{"compound": "monoclinic Mo2VGeSi5", "space_group": "Cm", "system": "(010) surface, 6.8 Å film", "method": "SevenNet-0 (machine-learned potential)", "surface energy per unit area [J/m^2]": 1.18}
{"compound": "KBa", "space_group": "Pm-3m", "method": "DFT-LDA", "density of states within about 0.4 eV of the Fermi energy [states/eV per atom]": 1.459, "ΔE_mix vs. Im-3m K and Im-3m Ba [meV per atom]": 164.6}
{"compound": "tetragonal Li2BaGeS4", "space_group": "I-42m", "system": "neutral vacancy on the Ba sublattice (V_Ba), 32-atom cell", "method": "DFT (r2SCAN)", "average nearest-neighbor outward relaxation at the defect site [angstrom]": 0.028, "maximum host-atom displacement [angstrom]": 0.154}
{"compound": "monoclinic ReVSi4", "space_group": "C2/m", "method": "DFT (PBEsol)", "enthalpy of formation [eV/atom]": -0.54}